Simulation summary

* clean (100)-oriented TiN surface, reaction Ru(EtCp)2 → C14H17Ru* + H* (by C-H scission, on the surface's metal atoms; Ru(EtCp)2 = bis(ethylcyclopentadienyl)ruthenium) at a full inhibitor layer of (dimethylamino)dimethyl(octyl)silane (bound by SiMe2(nOct)(NMe2) → SiC12H28N* + ½ H2; 1.1 per nm²), less one molecule per cell,, 1.78 nm² supercell: optB88-vdW//r²SCAN+rVV10 (remark: not checked against measurements; its electronic state is in doubt) E_TS relative to the separated reactants 0.18 eV, ΔE‡ (from the adsorbed state) 1.59 eV, change in transition-state energy on inhibition, inhibited minus uninhibited, most favourable site on each surface -0.03 eV
* (-111) facet of monoclinic HfO2 bearing 2.3 terminal and 2.3 bridging hydroxyl (OH) groups per square nanometer, reaction Hf(NMe2)4 → Hf(NMe2)3* + NMe2* (Hf(NMe2)4 = tetrakis(dimethylamido)hafnium) at a full inhibitor layer of (dimethylamino)trimethylsilane (bound by SiMe3(NMe2) + H* → SiC3H9* + C2H7N; 3.1 per nm²), 1.31 nm² supercell, gas pressure 10 Pa: transition-state theory on ωB97M-V//r²SCAN+rVV10 (remark: not checked against measurements; from a constrained structure, not a true saddle; the final products' energy is unknown; with estimated vibrations) log10 of the net rate per site in s⁻¹ at 150 °C, for this reaction in the absence of competing ones -52.3, log10 of the net rate per site in s⁻¹ at 250 °C, for this reaction in the absence of competing ones -44.0, log10 of the net rate per site in s⁻¹ at 350 °C, for this reaction in the absence of competing ones -38.3
* bare Cu(111) surface, reaction Hf(NMe2)4 → Hf(NMe2)3* + NMe2* (Hf(NMe2)4 = tetrakis(dimethylamido)hafnium) at a full inhibitor layer of butanoic acid (bound by nPrCOOH → C4H7O2* + ½ H2; 6.1 per nm²), less one molecule per cell,, 1.48 nm² supercell, gas pressure 10 Pa: transition-state theory on rev-vdW-DF2//r²SCAN+rVV10 (remark: not checked against measurements; a higher saddle may lie on the way; a surface atom is drawn up, over an unknown barrier; an unconfirmed saddle; the inhibitors move aside, over an unknown barrier; with estimated vibrations) base-10 logarithm of the unimolecular rate constant from the adsorbed state in s⁻¹ at 250 °C -19.8
* Ge(100)-(2×1), with one H on each dimer atom, reaction Ge-H* + Si2H6 → Ge-SiH3* + SiH4, 1.28 nm² cell, gas at 10 Pa: transition-state theory on HSE06-D3(BJ)//r²SCAN+rVV10 (remark: r2SCAN+rVV10 missed its lab check on sticking probabilities; other bonds change too; with estimated vibrations) base-10 logarithm of the unimolecular rate constant from the adsorbed state in s⁻¹ at 250 °C -6.7
* bare W(110) surface, reaction C5H14NSi* + H2 → SiMe3(NMe2) + H* at a full inhibitor layer of (dimethylamino)trimethylsilane (bound by SiMe3(NMe2) → SiC5H14N* + ½ H2; 2.0 per nm²), 1.48 nm² supercell: RPBE//r²SCAN+rVV10 (remark: r2SCAN+rVV10 missed its lab check on layers' densities and losses; the saddle may be that of another motion) ΔE‡ (from the adsorbed state) 0.50 eV, E_TS relative to the separated reactants 0.54 eV, largest barrier from a minimum on the path itself 1.26 eV
* amorphous SiO2 with 4.1 OH per 100 Å² of surface, reaction C7H5O2* + H* → PhCOOH at a full inhibitor layer of benzoic acid (bound by PhCOOH + OH* → C7H5O2* + H2O; 3.4 per nm²), 1.45 nm² supercell: transition-state theory on ωB97M-V//r²SCAN+rVV10 (remark: r2SCAN+rVV10 missed its lab check on layers' densities and losses; an unconfirmed saddle; one patch of a glass that a learned potential made; the slab has a lower form; with estimated vibrations) activation energy of the forward reaction from the local Arrhenius slope at 250 °C 0.86 eV, common logarithm of the forward-reaction rate coefficient in s⁻¹ at 250 °C 5.1, log10 of the reverse rate constant in s⁻¹ at 250 °C 11.7
* bare Ru(0001) surface, TiBr4 adsorbed on a full inhibitor layer of aniline (bound by aniline → C6H6N* + ½ H2; 1.9 per nm²), less one molecule per cell,, 1.57 nm² supercell: rev-vdW-DF2//r²SCAN+rVV10 (remark: not checked against measurements; a better pose may have been missed) molecular adsorption energy, E(surface + molecule) − E(surface) − E(molecule) -1.14 eV
* amorphous Ta2O5 with 4.7 OH per nm², H2O adsorbed on a full inhibitor layer of ethanol (bound by EtOH + OH* → C2H5O* + H2O; 4.7 per nm²), 1.27 nm² cell: transition-state theory on rev-vdW-DF2//r²SCAN+rVV10 (remark: r2SCAN+rVV10 missed its lab check on layers' densities and losses; one patch of a glass that a learned potential made; the slab has a lower form) activation energy for molecular desorption from the Arrhenius equation at 250 °C 0.49 eV, log10(k_des/s⁻¹) for molecular desorption at 150 °C 10.6, log10(k_des/s⁻¹) for molecular desorption at 250 °C 11.7, log10(k_des/s⁻¹) for molecular desorption at 350 °C 12.4, log10(k_des/s⁻¹) for molecular desorption at 450 °C 12.9
* 4H-SiC(0001) slab with every top-layer silicon atom terminated by one OH group, (1-ethyl-1,4-cyclohexadiene)(ethylbenzene)ruthenium adsorbed, 0.98 nm² supercell: transition-state theory on rev-vdW-DF2//r²SCAN+rVV10 (remark: not checked against measurements; crowded by its periodic images; on the hexagonally stacked one of this polytype's two terraces) activation energy for molecular desorption from the Arrhenius equation at 250 °C 0.66 eV, log10(k_des/s⁻¹) for molecular desorption at 150 °C 10.2, log10(k_des/s⁻¹) for molecular desorption at 250 °C 11.7, log10(k_des/s⁻¹) for molecular desorption at 350 °C 12.7
* dimerized Si(100)-(2×1) surface saturated with one Cl atom per dimer atom, reaction MoCl5 → MoCl4* + Cl* (opening one of the surface's Si-Si bonds), 1.18 nm² supercell, gas pressure 10 Pa: transition-state theory on r²SCAN+rVV10 (remark: this method missed its lab check on sticking probabilities; a spin crossing wasn't calculated; an upper limit; the path runs on past a lower product; the product can fall back, so it assumes a further step that takes 1 s; with estimated vibrations) log10 of the net rate per site in s⁻¹ at 150 °C, for this reaction in the absence of competing ones -23.8, log10 of the net rate per site in s⁻¹ at 250 °C, for this reaction in the absence of competing ones -21.7, log10 of the net rate per site in s⁻¹ at 350 °C, for this reaction in the absence of competing ones -20.3, log10 of the net rate per site in s⁻¹ at 450 °C, for this reaction in the absence of competing ones -19.2
* clean (110)-oriented NiAl surface, bis(ethylcyclopentadienyl)ruthenium adsorbed on a full inhibitor layer of aniline (bound by aniline → C6H6N* + ½ H2; 4.3 per nm²), less one molecule per cell,, 0.92 nm² supercell: transition-state theory on r²SCAN+rVV10 (remark: not checked against measurements; crowded by its periodic images; with estimated vibrations) activation energy for molecular desorption from the Arrhenius equation at 250 °C 0.75 eV, log10 of the prefactor of molecular desorption in s⁻¹ at 250 °C 18.2, log10(k_des/s⁻¹) for molecular desorption at 150 °C 9.3, log10(k_des/s⁻¹) for molecular desorption at 250 °C 11.0, log10(k_des/s⁻¹) for molecular desorption at 350 °C 12.2
* (110) face of molybdenum with a half monolayer of atomic oxygen adsorbed in threefold hollow positions (2×1 periodicity), bis(ethylcyclopentadienyl)ruthenium adsorbed on a full inhibitor layer of aniline (bound by aniline → C6H6N* + ½ H2; 3.9 per nm²), less one molecule per cell,, 1.82 nm² supercell: transition-state theory on optB88-vdW//r²SCAN+rVV10 (remark: not checked against measurements; with estimated vibrations) activation energy for molecular desorption from the Arrhenius equation at 250 °C 0.86 eV, log10(k_des/s⁻¹) for molecular desorption at 150 °C 8.0, log10(k_des/s⁻¹) for molecular desorption at 250 °C 10.0, log10(k_des/s⁻¹) for molecular desorption at 350 °C 11.3
* amorphous MoO3 with 4.1 OH per nm² (a model of molybdenum's native oxide), reaction Ru(EtCp)2 → C14H17Ru* + H* (by C-H scission; Ru(EtCp)2 = bis(ethylcyclopentadienyl)ruthenium) at a full inhibitor layer of pyridine (bound by pyridine → C5H4N* + H*; 2.0 per nm²), 1.46 nm² cell: HSE06-D3(BJ)//r²SCAN+rVV10 (remark: not checked against measurements; a structure isn't fully relaxed; its electronic state is in doubt; one patch of a glass that a learned potential made) adsorbed-product state energy with respect to the isolated reactants 0.62 eV
* bare Rh(111) surface, inhibitor layer of (dimethylamino)trimethylsilane (bound by SiMe3(NMe2) → SiC5H14N* + ½ H2), grafting density 1.0 molecules/nm², 0.99 nm² simulation cell: r²SCAN+rVV10 mean interatomic distance of the C-Rh bonds to the surface 2.08 angstrom, mean interatomic distance of the N-Rh bonds to the surface 2.20 angstrom, average total Bader charge of the largest chemisorbed fragment of a molecule -0.08 e, dipole moment change per cell with respect to the uninhibited surface (positive end outward = positive) 0.73 e Å
* Si0.5Ge0.5(100)-(2×1), with one H on each dimer atom, reaction Ge-H* + MoCl5 → Ge-Cl* + MoHCl4, 1.22 nm² cell, gas at 10 Pa: transition-state theory on HSE06-D3(BJ)//r²SCAN+rVV10 (remark: r2SCAN+rVV10 missed its lab check on sticking probabilities; one random arrangement of the alloy; with estimated vibrations) log10 of the net rate per site in s⁻¹ at 150 °C, for this reaction in the absence of competing ones 3.8, log10 of the net rate per site in s⁻¹ at 250 °C, for this reaction in the absence of competing ones 3.1, log10 of the net rate per site in s⁻¹ at 350 °C, for this reaction in the absence of competing ones 2.5, log10 of the net rate per site in s⁻¹ at 450 °C, for this reaction in the absence of competing ones 2.2
* hydroxylated monoclinic ZrO2(-111), with 4.5 bridging OH per nm², carrying the product of O-H* + Mo(NMe2)4 → O-Mo(NMe2)3* + HNMe2, reaction Mo(NMe2)3* + H2 → MoH(NMe2)2* + HNMe2 (with further changes of bonds), 1.33 nm² cell: optB88-vdW//r²SCAN+rVV10 (remark: not checked against measurements; a barrierless path may exist; the precursor's own reaction is doubtful) E_TS relative to the separated reactants 0.85 eV